{"formula": "TiSi3O8", "sg": "C2", "xc": "GGA-PBE", "density ρ [g/cm^3]": 2.049, "mean nearest-neighbour distance [angstrom]": 1.643, "unit-cell parameter a [angstrom]": 7.426, "lattice constant b [angstrom]": 7.610, "c-axis length [angstrom]": 7.461, "β (conventional cell) [°]": 90.01}